Q: What does r2SCAN+rVV10 give for scandium-doped wurtzite AlN (25% of cation sites) ((0001) film at +3% biaxial strain, one quasi-random Al36Sc12N48 cell, single domain) (remark: not checked against measurements)?
A: The stiffness matrix element C11 is 300 GPa, the stiffness matrix element C12 is 124 GPa, the stiffness matrix element C13 is 125 GPa, the stiffness matrix element C33 is 175 GPa and the stiffness matrix element C44 is 126 GPa.

Q: What does HSE06 on r2SCAN geometries give for an O atom (bonded to 2 In and 1 Ga; 3.21 Å from the defect) at an O vacancy (charge +2; the missing O was bonded to 1 In, 1 Ga and 1 Zn; nearest metals Zn at 2.0 Å, Ga at 2.5 Å, In at 2.5 Å, Zn at 3.2 Å and Ga at 3.6 Å) in a-In–Ga–Zn–O with cation ratio In:Ga:Zn = 4:2:3 (remark: such values missed their lab check; a learned potential made the glass)?
A: The electric quadrupole coupling constant C_Q of the O-17 nucleus is 4.70 MHz.

Q: What does LAK on r2SCAN geometries give for an O atom (bonded to 1 Ga and 2 Zn at 1.84 to 1.98 Å) in a-In–Ga–Zn–O with cation ratio In:Ga:Zn = 5:1:3 (defect-free, quenched sample 4) (remark: such values missed their lab check; a learned potential made the glass)?
A: The electric quadrupole coupling constant C_Q of the O-17 nucleus is 4.29 MHz.

Task: estimate the RPBE//rev-vdW-DF2 result for the reaction CHCHCC* → CHCCC* + H* on Al-terminated Al3Ta(110) (remark: the surface itself rearranges).
Answer: forward barrier E$_{a}$,fwd, referenced to the adsorbed reactant 2.21 eV

Task: estimate the G₀W₀@r2SCAN + r2SCAN relaxation energies result for a substitutional vanadium impurity at the silicon site in 4H-SiC [P6$_{3}$mc] (on the 2a site with 4 C neighbours at a mean 1.88 Å) (remark: less sure for a partly filled d or f shell; the host's gap may be too narrow; not converged with the cell's size; not checked against measurements).
Answer: ε(0/+1) − E$_{v}$ 1.53 eV

Task: estimate the HSE06 on r2SCAN geometries result for an In atom (with a share of the trapped electrons; neighbours O at 2.09, 2.13, 2.22 and 2.39 Å; nearest metal Zn at 2.88 Å; 4.98 Å from the defect) at interstitial H (charge -1; as a hydroxyl; nearest metals Zn at 2.2 Å, Zn at 2.4 Å, In at 2.6 Å, In at 2.6 Å and In at 2.7 Å) in amorphous In-Zn mixed oxide with a molar In-to-Zn ratio of 1:1 (remark: such values missed their lab check, which had only other elements; a learned potential made the glass; metals trap two of the electrons, and in HSE06 such forms are almost never as stable as charge +1; includes a lasting rearrangement of the glass).
Answer: ¹¹⁵In nuclear quadrupole coupling constant (C_Q) -270 MHz and asymmetry parameter of the nuclear quadrupole interaction 0.19

Q: What does r²SCAN give for the Si$_\text{Hf}$-C$_\text{O}$ associate in monoclinic HfO$_{2}$ (charge +4, at a 3-fold site of O, C1 symmetry, local vibrational mode: the 2nd highest of 3, mainly a stretch of O-C) (remark: its lab check passed, but had no case like this)?
A: The harmonic isotopic shift Δν relative to ¹²C on ¹³C labeling of the defect's C atom is -35.2 cm-1 and the harmonic isotopic shift on replacing ¹⁶O with ¹⁸O at a site 1.30 Å from the defect's C is -22.6 cm-1.

Q: What does r2SCAN+rVV10 with HSE06 band edges give for Zr on W's site in 2H-WSe2 [P63/mmc] (with the pure elements as reservoirs) (remark: not checked against measurements)?
A: The formation energy (E$_{F}$ = E$_{g}$/2) is -1.75 eV and the stable charge state q at midgap E$_{F}$ is -1 e.

Q: What does r2SCAN-D4/SMD//B3LYP-D4 with no outer waters give for the reaction of [VO$_{2}$(H$_{2}$O)$_{4}$]⁺ with H$_{3}$PO$_{4}$ in water to give [VO$_{2}$(H$_{3}$PO$_{4}$)(H$_{2}$O)$_{3}$]⁺ and H$_{2}$O (ligand, in any protonation state: phosphate) (remark: not checked against measurements, and ωB97M-V/SMD's mean absolute error on binding constants is 8.1 log units)?
A: The log K$_{eq}$ at 25 °C is 1.5.

Task: estimate the HSE result for an N vacancy near the interface of Si3N4 on the polar faces of GaN (1.2 Å into the amorphous Si3N4 from interface 1, the Ga face, (0001), of GaN against Si3N4, at a site bonded to 1 Ga + 2 Si) (remark: one site in one model).
Answer: total spin magnetisation in charge state +3 0.00 μ_B and d$_{min}$(Si-Ga) across the vacancy, q = +3 3.67 Å

Task: estimate the r²SCAN result for one fluorine atom introduced into the amorphous TiN structure (in one cell, at the highest saddle of the easiest endless path, with nearby atoms Ti 1.94, Ti 2.05, N 2.16, Ti 2.25 Å away) (remark: a learned potential made the glass; no mode is imaginary here, as the unstable one also moves the host).
Answer: ω$_{min}$ of the three F vibrational modes in the frozen-host approximation 106 cm-1, frequency of the second-lowest of the three fluorine vibrational modes with the host held fixed 361 cm-1 and highest of the three F vibrational frequencies with host atoms fixed 584 cm-1

Q: What does r2SCAN+rVV10 give for the reaction OH* + BuSH → SBu* + H2O (BuSH = butanethiol) on methylated amorphous SiO2 (a model of SiOCH), with 2.8 Si-CH3 and 1.4 OH per nm² (1.45 nm² cell) (remark: one patch of a glass that a learned potential made; the slab may have a lower form)?
A: The d$_{TS}$(H–O) of the bond formed in the reaction is 1.11 Å, the d$_{TS}$(Si–S) of the bond formed in the reaction is 2.40 Å, the d$_{TS}$(S–H) of the bond cleaved in the reaction is 1.76 Å, the d$_{TS}$(Si–O) of the bond cleaved in the reaction is 1.80 Å, the lower bound on ν$_{imag}$ of the transition state is 568 cm-1 and the ZPE contribution to the energy of the transition state measured from the separated reactants is 0.00 eV.

Q: What does LAK on r2SCAN geometries give for a Zn atom (bonded to 4 O; 2.69 Å from the defect) at interstitial H (charge +1; as a hydroxyl; nearest metals Ga at 2.5 Å, Zn at 2.6 Å, Zn at 2.6 Å, Zn at 2.7 Å and Zn at 2.7 Å) in amorphous In-Ga-Zn oxide (In:Ga:Zn = 1:3:2) (remark: such values missed their lab check; a learned potential made the glass)?
A: The C_Q(⁶⁷Zn) is -12.5 MHz.

Q: What does ωB97M-V//ωB97X-D3(BJ) give for LuI$_{2}$⁺ formation from gas-phase LuI$_{3}$ (e⁻ + LuI$_{3}$ → LuI$_{2}$⁺ + I + 2e⁻) (remark: not checked against measurements)?
A: The thermochemical reaction threshold ΔE(0 K) is 10.52 eV.

Q: What does PBEsol on rescaled r2SCAN geometries give for a freestanding 3.13 nm (100) film of RhAl [Pm$\bar{3}$m] (21 atomic layers, both faces Al-terminated, 300 K, current along [011]) (remark: not checked against measurements)?
A: The width-normalised ballistic conductance for a chemical potential shift of -0.2 eV is 15.6 G₀/nm, the width-normalised ballistic conductance for a chemical potential shift of -0.1 eV is 18.0 G₀/nm, the width-normalised ballistic conductance for a chemical potential shift of +0.1 eV is 22.3 G₀/nm and the width-normalised ballistic conductance for a chemical potential shift of +0.2 eV is 25.7 G₀/nm.

Task: estimate the RPBE//rev-vdW-DF2 result for the reaction C2H6* → 2 CH3* on Mo(321) (remark: the reactant is unbound in this method, so this means little).
Answer: forward barrier E$_{a}$,fwd, referenced to the adsorbed reactant 1.78 eV

Q: What does HSE06 ΔSCF on r2SCAN+rVV10 geometries give for a C atom (bonded to 3 H and C; one of 4 alike) of intact adsorbed Hf(NEtMe)4 on bare α-Al2O3(0001) (coverage 0.73 per nm²) (remark: its lab check passed, but had no case like this)?
A: The C 1s binding energy (referenced to the vacuum level of the adsorbate-free surface, calibrated to one measured line) is 289.60 eV.

Task: estimate the harmonic transition-state theory on RPBE//rev-vdW-DF2 result for CH$_{2}$NH$_{2}$(ads) → CHNH$_{2}$(ads) + H(ads) on the Rh(111) surface.
Answer: base-10 logarithm of the forward reaction rate constant in s⁻¹ at 200 °C 7.5, base-10 logarithm of the forward reaction rate constant in s⁻¹ at 300 °C 8.4, base-10 logarithm of the forward reaction rate constant in s⁻¹ at 400 °C 9.0 and log10 of the site-normalized backward rate constant in s⁻¹ at unit coverages, 300 °C 7.8

Task: estimate the GGA-PBEsol result for polar orthorhombic (Pca21) ZrO2 with In on 12.5% of the cation sites and compensating vacancies on 3.12% of the O sites (stress-free, one quasi-random Zr28In4O62 cell).
Answer: ⟨ε^S⟩, static relative permittivity 26.5, long-axis (a) static dielectric constant, strain-clamped 22.4, static dielectric tensor component ε$_{22}$ at constant strain 26.6 and static dielectric constant along the polar c axis at fixed strain 30.6

Q: What does r2SCAN-D4//ωB97X-D3(BJ) give for the gas-phase dissociation SnCl3(OSiMe3) → SnCl2(OSiMe3) + Cl (remark: not checked against measurements)?
A: The bond dissociation energy (BDE) at 0 K is 3.53 eV.

Q: What does B2GP-PLYP-D3(BJ)//ωB97X-D3(BJ) give for the gas-phase dissociation Si3H8 → Si2H5 + SiH3 (remark: not checked against measurements)?
A: The bond dissociation energy (BDE) at 0 K is 3.16 eV.

Q: What does PBE0-D3(BJ)/SMD//B3LYP-D4 give for the aqueous cleavage of the Si-N bond of Si(NH2)2(OH)-NHSiH3 (a cluster model of silicon nitride) by water (helped by H3PO4) (3 further explicit waters, etchant at 1 mol/L, associative path) (remark: this method missed its lab check)?
A: The Gibbs energy change ΔG for forming the prereaction complex from the separated reactants at 25 °C is -21.4 kJ mol⁻¹, the G$_{rel}$ of the 1st intermediate (adduct, T = 25 °C, referenced to separated reactants) is -46.7 kJ mol⁻¹, the ΔG‡ of TS2 (2 H transfers) measured from the separated reactants at 25 °C is -35.2 kJ mol⁻¹, the Gibbs free energy of the second intermediate (adduct) relative to the separated reactants at 25 °C is -63.9 kJ mol⁻¹, the Gibbs energy ΔG of transition state 3 (silicon–oxygen bond formation) at 25 °C with respect to the reactants at infinite separation is -25.7 kJ mol⁻¹ and the Int3 adduct free energy vs. free reactants (25 °C) is -39.2 kJ mol⁻¹.

Task: estimate the LC-ωPBE-D3(BJ)/SMD//B3LYP-D4 result for the aqueous-phase reaction of H2O with Ge(GeH$_{3}$)(OH)$_{2}$-GeH$_{3}$ (Ge cluster model) that breaks the Ge-Ge bond (3 further explicit waters, in pure water, associative path) (remark: this method missed its lab check; the change with temperature is unreliable; ωB97M-V's barriers for Ge and SiGe are far above those from measured etch rates).
Answer: per-bond log10 TST rate (rate in s⁻¹) in water alone at T = 80 °C -10.8 and per-bond log10 TST rate (rate in s⁻¹) in water alone at T = 160 °C -8.1

Task: estimate the r2SCAN ΔSCF on r2SCAN+rVV10 geometries result for a surface O atom (bonded to H and In, and to Al of the adsorbate; donating an H bond to O; 0.2 Å above the adsorbate-free surface's top heavy atom) beside reacted AlMe3 (split into C2H6Al (on O) and CH3 (on Ga)) on amorphous InGaZnO4 with 6.9 OH per nm² (coverage 0.86 per nm²) (remark: its lab check passed, but had no case like this; one small patch, and a learned potential made the glass; the surface is metastable, as it has a lower form; other products may be lower).
Answer: O 1s binding energy (referenced to the vacuum level of the adsorbate-free surface, calibrated to one measured line) 536.99 eV, O 1s binding energy shift relative to the substrate peak 2.44 eV, initial-state component of the O 1s binding energy shift with respect to the substrate line 1.00 eV and screening component of the substrate-referenced oxygen 1s binding-energy shift 1.44 eV

Q: What does r2SCAN-D4//ωB97X-D3(BJ) give for the gas-phase ion-pair formation e⁻ + AlMe2(OEt) → AlMe(OEt)⁺ + CH3⁻ + e⁻ (remark: not checked against measurements)?
A: The thermochemical reaction threshold ΔE(0 K) is 9.82 eV.

Task: estimate the ωB97M-V//ωB97X-D3(BJ) result for Cl⁻ formation from gaseous PbCl$_{2}$ by electron-induced ion-pair dissociation, leaving PbCl⁺ (remark: not checked against measurements).
Answer: thermochemical reaction threshold ΔE(0 K) 7.21 eV

Task: estimate the RPBE ΔSCF on r2SCAN+rVV10 geometries result for a surface Al atom (bonded to 6 Ru and 3 Al, and to 2 C and Co of the adsorbate; 0.2 Å below the adsorbate-free surface's top heavy atom) beside intact adsorbed CoCp(CO)2 on bare RuAl(110) (coverage 1.00 per nm²) (remark: its lab check passed, but had no case like this; its calibration, in a metal, may not carry over).
Answer: Al 2p3/2 binding energy (referenced to the Fermi level, calibrated to one measured line) 72.35 eV

Task: estimate the HSE06 on r2SCAN+rVV10 geometries result for scandium-doped wurtzite GaN (8.33% of cation sites) ((0001) film at -2% biaxial strain, one quasi-random Ga44Sc4N48 cell) (remark: this method missed its lab check).
Answer: calculated E$_{g}$ (counting any defect levels) 3.5 eV

Q: What does r²SCAN give for a Zn atom (bonded to 4 O; 3.87 Å from the defect) at interstitial H (charge +1; as a hydroxyl; nearest metals Zn at 2.4 Å, In at 2.6 Å, In at 2.6 Å, Ga at 2.9 Å and Ga at 3.0 Å) in amorphous In-Ga-Zn oxide (In:Ga:Zn = 1:2:1) (remark: not checked against measurements; a learned potential made the glass; without the cell's charged background, about 0.2 eV higher per unit of positive charge; with the core hole its sign may differ)?
A: The Zn 1s BE shift (initial state only) vs. mean Zn BE of the defect-free film is -0.09 eV and the initial-state ΔBE(Zn 1s) vs. the same atom without the defect is 0.34 eV.

Task: estimate the r2SCAN + T-matrix and Boltzmann transport result for a P$_\text{N}$ center in BN [F$\bar{4}$3m] (neutral, 1e20 defects/cm³) (remark: this method missed its lab check).
Answer: LTC at room temperature with the defect modelled solely by its mass difference ΔM 541 W/mK and LTC at room temperature with the defect modelled solely by changes in interatomic force constants 666 W/mK

Q: What does r2SCAN+rVV10 give for r-TiO$_{2}$ (rutile phase) ((110) film at +2% biaxial strain, space group Ima2, the ideal rutile cell's axes a ≤ b) (remark: not checked against measurements; functionals disagree on how polar it is; undoped rutile TiO2 comes out much too soft)?
A: The mean Ti polar displacement ⟨u$_{a}$⟩ is 0.000 Å, the average polar displacement of Ti along b is 0.000 Å and the site-averaged Ti polar displacement δ$_{c}$ is 0.012 Å.

Q: What does harmonic transition-state theory on r2SCAN+rVV10//rev-vdW-DF2 give for scission of CH$_{2}$NH$_{2}$* into CHNH$_{2}$* and H* on Si-terminated MnP-type RhSi(011) (cell axes ordered b < a < c) (remark: the same calculation in rev-vdW-DF2 missed its lab check on barriers)?
A: The base-10 logarithm of the forward reaction rate constant in s⁻¹ at 200 °C is 5.9, the base-10 logarithm of the forward reaction rate constant in s⁻¹ at 300 °C is 7.2, the base-10 logarithm of the forward reaction rate constant in s⁻¹ at 400 °C is 8.2 and the log10 of the site-normalized backward rate constant in s⁻¹ at unit coverages, 300 °C is 9.3.